Calculated properties

Boltzmann transport at a constant relaxation time (r2SCAN's bands fitted to HSE06's, with spin-orbit coupling) run on KSbSe2 in C2/c, temperature: 600, bands: hse06, doping: 21 finished: Seebeck coefficient at 600 K and an electron concentration of 10²¹ cm⁻³ in the constant relaxation time approximation = -99 μV/K, inertial (conductivity) effective mass at 10²¹ electrons/cm³ and 600 K = 0.70 m_0, complexity factor Nv*K* for n-type doping of 10²¹ carriers/cm³ at 600 K = 4.1, (S²σ)_max for electron doping (CRTA, τ = 10 fs, T = 600 K) = 40.4 μW/(cm K²), doping-optimised n-type power factor along the most favourable axis at 600 K for a 10 fs scattering time = 60.2 μW/(cm K²), peak σS² along the most favorable axis relative to σS² along the least favorable axis at equal n-type doping (600 K) = 31.4
Boltzmann transport at a constant relaxation time (r2SCAN's bands fitted to HSE06's, with spin-orbit coupling) run on Cs₂NiTe₂ in Cmmm, temperature: 600, bands: hse06, doping: 21 finished: Seebeck coefficient at 600 K and an electron concentration of 10²¹ cm⁻³ in the constant relaxation time approximation = -118 μV/K, inertial (conductivity) effective mass at 10²¹ electrons/cm³ and 600 K = 0.91 m_0, complexity factor Nv*K* for n-type doping of 10²¹ carriers/cm³ at 600 K = 3.7, (S²σ)_max for electron doping (CRTA, τ = 10 fs, T = 600 K) = 45.1 μW/(cm K²), doping-optimised n-type power factor along the most favourable axis at 600 K for a 10 fs scattering time = 83.2 μW/(cm K²), peak σS² along the most favorable axis relative to σS² along the least favorable axis at equal n-type doping (600 K) = 169.8